Simulation summary

## orthorhombic Si$_2$CO$_6$ [C222]
HSE06@PBE results
calculated band gap: 7.98 eV